* gaseous SbS2, name: antimony disulfide: binary-encounter-Bethe (BEB) theory on G0W0 levels//ωB97X-D3(BJ) (remark: this method missed its lab check) peak total electron-impact ionization cross section 13.0 Å²
* gaseous Rh(Me-amd)(cod), name: (1,5-cyclooctadiene)(N,N'-dimethylacetamidinato)rhodium: binary-encounter-Bethe (BEB) theory on G0W0 levels//ωB97X-D3(BJ) (remark: not checked against measurements) peak total electron-impact ionization cross section 47.0 Å², electron energy at the peak of the ionization cross section 72 eV